DFT results

1. hexagonal tantalum disilicide (TaSi2) (space group P6_222), solute Hf atoms, rich limits set by the pure elements or spontaneous vacancies, ignoring other compounds: optB86b-vdW on r2SCAN geometries (remark: the same calculation in r2SCAN missed its lab check; this route is in doubt) equilibrium activation energy for diffusion by the Ta vacancy mechanism, relative to its most stable site (Ta-rich limit) 8.49 eV, equilibrium E_a for Ta-vacancy-assisted diffusion from the ground-state site, Si-rich 7.13 eV
2. trigonal ditantalum nitride (Ta2N) (space group P-31m), solute Mg atoms, rich limits set by the pure elements or spontaneous vacancies, ignoring other compounds: PBEsol on r2SCAN geometries (remark: the same calculation in r2SCAN missed its lab check) equilibrium activation energy for diffusion by the Ta vacancy mechanism, relative to its most stable site (Ta-rich limit) 6.58 eV, equilibrium E_a for Ta-vacancy-assisted diffusion from the ground-state site, N-rich 5.00 eV
3. trigonal tantalum hemicarbide (Ta2C) (space group P-3m1), solute Na atoms, rich limits set by the pure elements or spontaneous vacancies, ignoring other compounds: DFT (r2SCAN) (remark: this method missed its lab check) equilibrium activation energy for diffusion by the Ta vacancy mechanism, relative to its most stable site (Ta-rich limit) 8.24 eV, equilibrium E_a for Ta-vacancy-assisted diffusion from the ground-state site, C-rich 7.14 eV
4. hexagonal tantalum mononitride (TaN) (space group P-62m), solute Ni atoms, rich limits set by the pure elements or spontaneous vacancies, ignoring other compounds: optB86b-vdW on r2SCAN geometries (remark: the same calculation in r2SCAN missed its lab check; may not be converged with the cell's size; this route is in doubt) equilibrium activation energy for diffusion by the Ta vacancy mechanism, relative to its most stable site (Ta-rich limit) 6.18 eV, equilibrium E_a for Ta-vacancy-assisted diffusion from the ground-state site, N-rich 3.49 eV